Simulation summary

crystal	symmetry	case	functional	remark	electron affinity [eV]
ZrTeS₄	No. 10	two-dimensional crystal, 3-layer slab	r2SCAN+rVV10	-	4.86
Al₅P₃Sb₂(100)	No. 44	6.1 Å thick film	r2SCAN+rVV10	-	5.07
Sn₂S₃Se	No. 8	two-dimensional crystal, 1-layer-thick film	DFT-LDA	doubtful	5.64
ditin trioxide (Sn₂O₃)	No. 148	two-dimensional crystal, 2-layer slab	SOGGA	-	2.53
Cs₂LuAgF₆(110)	No. 225	12.9 Å thick film	WC	-	3.08
Ga₂TeS	-	zinc incorporated on the gallium sublattice (next to 1 Ga, 1 S and 2 Te) in a sheet, 1-in-16 replacement	HSE06 hybrid DFT	doubtful	5.22
Mo2SSeTe2	C2/m	sheet, 2 layers	rev-vdW-DF2	-	3.72
Na₃Tl₂Br₅(100)	No. 12	12.6 Å thick film	rev-vdW-DF2	-	3.11
titanium monosulphide (TiS)	No. 109	(100) surface plane, 11.2 Å thick film	r2SCAN meta-GGA	-	4.37
SrCaO₂(110)	No. 123	22.3 Å thick film	r2SCAN meta-GGA	doubtful: two programs disagree under PBEsol	0.74
Tl₂ZrBr₆	No. 148	two-dimensional crystal, 1-layer-thick film	mTASK	-	3.25
YBiO₂I₂	-	bromine incorporated on the iodine sublattice (next to 1 Bi, 4 I, 4 O and 4 Y) in a sheet, 1-in-8 replacement	HISS	doubtful	4.12
Hf2ZrSn2S10	Cm	sheet, 1 layer	HSE06+D3(BJ)	-	5.56
Cs4ZnAs2	R-3m	(11-20) surface, 15.4 Å film	vdW-DF3-opt1	-	2.28
MgYCuP₂(112̄0)	No. 156	8.0 Å thick film	HSE06 hybrid DFT	-	2.92
NiBi₂F₈	-	two-dimensional crystal	SCAN+rVV10	-	5.09